Computed values

The reaction N-AlMeCl* + NH2 → N-AlCl(NH2)* + Me (ligand's substitution by a radical; following N-H* + AlMe2Cl → N-AlMeCl* + CH4; the grafted Al is bonded to one N and one NH2 of the surface) on AlN(10-10) with every surface Al capped by one NH2 and every surface N by one H (periodic cell with a 0.93 nm² cross section) was studied in transition-state theory on r²SCAN+rVV10 (remark: not checked against measurements), where its log10 of the rate constant of crossing the barrier in s⁻¹ (from the adsorbed state, 300 °C) equals 2.0 and its log10 of the rate constant of crossing the barrier in s⁻¹ (from the adsorbed state, 400 °C) equals 3.2.
The reaction O-H* + SiH3(NiPr2) → O-SiH3* + HNiPr2 (first ligand exchange) on α-quartz SiO2(10-10) at a vicinal silanol density of 7.6 nm⁻² (1.31 nm² slab cell) was studied in transition-state theory on rev-vdW-DF2//r²SCAN+rVV10 (remark: r2SCAN+rVV10 missed its lab check on barriers), where its log10 of the rate constant of crossing the barrier in s⁻¹ (from an intermediate, 100 °C) equals 10.9, its log10 of the rate constant of crossing the barrier in s⁻¹ (from an intermediate, 200 °C) equals 11.3, its log10 of the rate constant of crossing the barrier in s⁻¹ (from an intermediate, 300 °C) equals 11.6 and its log10 of the rate constant of crossing the barrier in s⁻¹ (from an intermediate, 400 °C) equals 11.8.
The reaction GaCH3* → Ga* + CH3* (decomposition of an adsorbed fragment; the group's CH3 moves to a surface Ge atom that is two bonds from its site) bridging the two atoms of one dimer (Si and Si) on otherwise clean Si0.5Ge0.5(001)-(2×1) strained to the Si lattice constant (−2.0%) (2.36 nm² slab cell) was studied in transition-state theory on rev-vdW-DF2//r²SCAN+rVV10 (remark: r2SCAN+rVV10 missed its lab check on barriers; one random arrangement of the alloy; the surface rearranged as it relaxed), where its log10 of the rate constant of crossing the barrier in s⁻¹ (from the start of the path, 400 °C) equals 6.0, its log10 of the rate constant of crossing the barrier in s⁻¹ (from the start of the path, 600 °C) equals 7.5, its log10 of the rate constant of crossing the barrier in s⁻¹ (from the start of the path, 800 °C) equals 8.4 and its log10 of the rate constant of crossing the barrier in s⁻¹ (from the start of the path, 1000 °C) equals 9.1.
Within transition-state theory on rev-vdW-DF2//r²SCAN+rVV10, the etch step (*N)2(*NH)SiH + HF(g) + H2O(g) → (*N)(*NH)SiHF + *NH + H2O(g) (HF breaking the Si-N back bond (to *N), with H2O as the proton's relay) on β-Si3N4(0001) with 6.0 Si-H and 6.0 NH per nm² (periodic slab with a lateral area of 1.50 nm²) (remark: r2SCAN+rVV10 missed its lab check on barriers) is found to have a log10 of the rate constant of crossing the barrier in s⁻¹ (from the adsorbed state, 25 °C) of -3.0, a log10 of the rate constant of crossing the barrier in s⁻¹ (from the adsorbed state, 250 °C) of 3.6 and a log10 of the rate constant of crossing the barrier in s⁻¹ (from the adsorbed state, 600 °C) of 7.2.
Within transition-state theory on rev-vdW-DF2//r²SCAN+rVV10, the reaction NH* → N* + H* (decomposition of an adsorbed fragment; the group's H moves to a surface Ge atom that is bonded to its site) bridging neighbouring atoms of two dimers in one row (Ge and Ge) on Ge(001)-(2×1) with no spectator adsorbates around the reaction site (2.56 nm² slab cell) (remark: r2SCAN+rVV10 missed its lab check on barriers; the surface rearranged as it relaxed) is found to have a log10 of the rate constant of crossing the barrier in s⁻¹ (300 °C) of -4.8, a log10 of the rate constant of crossing the barrier in s⁻¹ (400 °C) of -2.1 and a log10 of the rate constant of crossing the barrier in s⁻¹ (500 °C) of -0.1.
Within transition-state theory on HSE06-D3(BJ)//r²SCAN+rVV10, the reaction O-Al(NMe2)2* + H2O → O-Al(NMe2)(OH)* + HNMe2 (co-reactant's ligand exchange; following O-H* + Al(NMe2)3 → O-Al(NMe2)2* + HNMe2; the grafted Al is bonded to one O and one OH of the surface) on hydroxylated α-Al2O3(0001) (15.3 bridging OH nm⁻²) (periodic cell with a 1.37 nm² cross section) (remark: r2SCAN+rVV10 missed its lab check on barriers) is found to have a log10 of the rate constant of crossing the barrier in s⁻¹ (from an intermediate, 100 °C) of 6.9, a log10 of the rate constant of crossing the barrier in s⁻¹ (from an intermediate, 200 °C) of 8.0, a log10 of the rate constant of crossing the barrier in s⁻¹ (from an intermediate, 300 °C) of 8.7 and a log10 of the rate constant of crossing the barrier in s⁻¹ (from an intermediate, 400 °C) of 9.2.
Within transition-state theory on HSE06-D3(BJ)//r²SCAN+rVV10, the ligand transfer O* + PF5 → O-PF4* + F*, which hands F to a top Zn atom (originally bonded to 3 O) on clean wurtzite ZnO(10-10) surface (lateral cell area of 1.34 nm²) (remark: not checked against measurements) is found to have a log10 of the rate constant of crossing the barrier in s⁻¹ (from the adsorbed state, 150 °C) of 6.8, a log10 of the rate constant of crossing the barrier in s⁻¹ (from the adsorbed state, 250 °C) of 8.0 and a log10 of the rate constant of crossing the barrier in s⁻¹ (from the adsorbed state, 350 °C) of 8.8.
Within transition-state theory on rev-vdW-DF2//r²SCAN+rVV10, the reaction F* + H* → HF (ligand's removal by adsorbed hydrogen; following HF → F* + H*) on pristine Al(111) surface (1.10 nm² slab cell) (remark: not checked against measurements) is found to have a log10 of the rate constant of crossing the barrier in s⁻¹ (100 °C) of -4.1, a log10 of the rate constant of crossing the barrier in s⁻¹ (200 °C) of -0.5, a log10 of the rate constant of crossing the barrier in s⁻¹ (300 °C) of 1.9 and a log10 of the rate constant of crossing the barrier in s⁻¹ (400 °C) of 3.6.
Within transition-state theory on rev-vdW-DF2//r²SCAN+rVV10, the reaction H2O → OH* + H* (dissociative adsorption) on pristine Re(0001) surface (1.05 nm² slab cell) (remark: r2SCAN+rVV10 missed its lab check on barriers) is found to have a log10 of the rate constant of crossing the barrier in s⁻¹ (from the adsorbed state, 300 °C) of 7.4 and a log10 of the rate constant of crossing the barrier in s⁻¹ (from the adsorbed state, 400 °C) of 8.2.
The etch step (*Si)2(*SiH)SiF + HF(g) + H2O(g) → (*Si)2SiF2 + *SiH2 + H2O(g) (HF breaking the Si-Si dimer bond, with H2O as the proton's relay) on Si(100)-(2×1) passivated with one H per dimer atom (two per dimer) (lateral cell area of 1.18 nm²) was studied in transition-state theory on RPBE//r²SCAN+rVV10 (remark: r2SCAN+rVV10 missed its lab check on barriers), where its log10 of the rate constant of crossing the barrier in s⁻¹ (from the adsorbed state, 25 °C) equals -11.5.